AuCdSb(110) surface (space group F4̄3m, no. 216), film thickness 9.4 Å | PBE | specific surface energy: 0.44 J/m2
ordered PbS₀.₆Se₀.₄(010) surface (space group Immm, no. 71), film thickness 6.1 Å | PET-MAD-S 1.6 (machine-learned potential) | specific surface energy: 0.14 J/m2
Co₂GaSn(110) surface (space group P4/mmm, no. 123), film thickness 8.6 Å | SevenNet-0 (machine-learned potential) | specific surface energy: 0.91 J/m2
LuY(101̄0) surface (space group R3̄m, no. 166), film thickness 4.0 Å | PBE (remark: doubtful: it includes the strain energy of another functional's geometry) | specific surface energy: 1.14 J/m2
MoFeP(100) surface (space group Pnma, no. 62), film thickness 8.8 Å | MACE-MPA-0 (machine-learned potential) | specific surface energy: 2.72 J/m2
Nb (space group Im-3m), (001) surface, 11.6 Å film | PET-MAD-S 1.6 (machine-learned potential) | specific surface energy: 2.51 J/m2 [expt.: Nb (Im-3m): mean surface energy 2.1 J/m² (high temperature, near melting point)]
IrCoNiSi6 (space group P3m1), (11-20) surface, 5.8 Å film | PET-OMat-S (machine-learned potential) | specific surface energy: 1.39 J/m2
PtPdSi(110) surface (space group F4̄3m, no. 216), film thickness 10.1 Å | PBE | specific surface energy: 1.23 J/m2
Ruddlesden-Popper Ba₂PbO₄(001) surface, film thickness 13.4 Å | MACE-MPA-0 (machine-learned potential) | specific surface energy: 0.57 J/m2
FeCoSi4 (space group R-3m), (11-20) surface, 5.6 Å film | MACE-MPA-0 (machine-learned potential) | specific surface energy: 1.51 J/m2
VGe₂Sb(112̄0) surface (space group R3m, no. 160), film thickness 3.6 Å | LDA | specific surface energy: 0.92 J/m2
InAlN2 (space group I-42d), (110) surface, 8.3 Å film | PBE (remark: doubtful: it includes the strain energy of another functional's geometry) | specific surface energy: 1.83 J/m2
fully lithiated graphite (LiC₆), (101̄0) surface plane, film thickness 11.2 Å | MACE-MPA-0 (machine-learned potential) | specific surface energy: 3.66 J/m2
ordered Cd₀.₂Zn₀.₈Se(112̄0) surface (space group R3m, no. 160), film thickness 8.2 Å | r²SCAN (remark: doubtful: it includes the strain energy of another functional's geometry) | specific surface energy: 0.37 J/m2
hexagonal Na₃Sb(0001) surface, film thickness 4.8 Å | PBE+D3 (remark: doubtful: it includes the strain energy of another functional's geometry) | specific surface energy: 0.46 J/m2
ordered Mg₀.₅Cd₀.₂₅Zn₀.₂₅O(112̄0) surface (space group P3m1, no. 156), film thickness 6.6 Å | MACE-MPA-0+D3(BJ) (machine-learned potential) | specific surface energy: 1.27 J/m2
epsilon-TaN(101̄0) surface (space group P6̄2m, no. 189), film thickness 12.1 Å | PBE | specific surface energy: 2.68 J/m2
Ti₄Al₂CN(112̄0) surface (space group P3̄m1, no. 164), film thickness 4.5 Å | r²SCAN (remark: doubtful: it includes the strain energy of another functional's geometry) | specific surface energy: 2.46 J/m2
zinc blende MgSe(110) surface, film thickness 8.4 Å | PET-OMAD-S (machine-learned potential) | specific surface energy: 0.47 J/m2
TiNbGe2Si2 (space group C2), (100) surface, 4.3 Å film | SevenNet-0 (machine-learned potential) | specific surface energy: 1.10 J/m2
hexagonal Na3P (space group P63/mmc), (0001) surface, 17.5 Å film | PBEsol | specific surface energy: 0.35 J/m2
Co (space group Fm-3m), (111) surface, 4.1 Å film | PET-OMat-S (machine-learned potential) | specific surface energy: 2.03 J/m2 [expt.: Co (Fm-3m): mean surface energy 1.95 J/m² (solid at melting point)]
BiAs(100) surface (space group C2/m, no. 12), film thickness 10.8 Å | PBEsol | specific surface energy: 0.29 J/m2
WSn₂(0001) surface (space group P6₂22, no. 180), film thickness 12.5 Å | PBE | specific surface energy: 0.83 J/m2
rh-In₂O₃(0001) surface, film thickness 7.2 Å | PBEsol | specific surface energy: 1.14 J/m2
rock salt TiN(001) surface (space group Fm3̄m, no. 225), film thickness 14.9 Å | PET-OMAD-S (machine-learned potential) | specific surface energy: 1.36 J/m2
FePd(112̄0) surface (space group P6̄m2, no. 187), film thickness 4.1 Å | MEAM (force field) | specific surface energy: 2.01 J/m2
AuInSn₂(110) surface (space group P4/mmm, no. 123), film thickness 4.8 Å | PET-OMat-S (machine-learned potential) | specific surface energy: 0.37 J/m2
alpha-KHF₂(100) surface (space group I4/mcm, no. 140), film thickness 13.7 Å | PET-OMAD-S (machine-learned potential) | specific surface energy: 0.21 J/m2
trirutile-type MgTa₂O₆(001) surface, film thickness 9.3 Å | PET-MAD-S 1.6 (machine-learned potential) | specific surface energy: 2.15 J/m2
InGaMgO4 (space group R3m), (11-20) surface, 8.5 Å film | LDA (remark: doubtful: it includes the strain energy of another functional's geometry) | specific surface energy: 1.49 J/m2
cubic CsO₄Cl(001) surface, film thickness 16.2 Å | revTPSS (remark: doubtful: it includes the strain energy of another functional's geometry) | specific surface energy: 0.03 J/m2